Calculated properties

Compound, Space group, Method, Remark, First plasmon energy Ep (best-conducting or mean polarisation) [eV]
Hf2Ta2CN3, #166, "r2SCAN, for the best-conducting or the mean polarisation", above a zero of ε1 at 3.56 eV that is too damped to count, 18.83
Bi3Te2S2, #12, "r2SCAN+rVV10, for the best-conducting or the mean polarisation", above a zero of ε1 at 1.13 eV that is too damped to count, 15.91